Compound & Case & Functional & Remark & Harmonic wavenumber (intensity-weighted mean) [cm-1] & Harmonic wavenumber with D in place of H [cm-1] \\
\hline
(101) surface of α-cristobalite SiO₂ with 4.9 Q³ silanols/nm² & band of the rock of CH3 bonded to C (the lower in wavenumber of 2 such; 4 modes per cell) at the reacting site after the step O-H* + Ru(EtCp)(dmpd) → O-Ru(dmpd)* + EtCpH (dmpd = 2,4-dimethylpentadienyl), 1.6 nm² per periodic cell & r2SCAN+rVV10 & such values missed their lab check in r2SCAN+rVV10; the product may have lower forms & 1040 & 851 \\